DFT results

AuPd₁₄Nb (P4/mmm), Au_Pd (q = 0) center (site 2 of 5), 32-atom cell, μ_i = μ_i(pure element) by DFT (PBEsol) => defect formation enthalpy ΔH_f -0.2 eV
Cd₂SrK₂O₄ (C2/m), Sr_Cd (q = 0) center, 27-atom cell, μ_i = μ_i(pure element) by MACE-MPA-0 (machine-learned potential) => defect formation enthalpy ΔH_f -2.3 eV